formula & symmetry & functional & volume [Å³/atom] \\
\hline
MgAgInTe₃ & Cm & vdW-DF & 36.8 \\
K4AuHCl2 & P2/m & MACE-MPA-0 (machine-learned potential) & 31.9 \\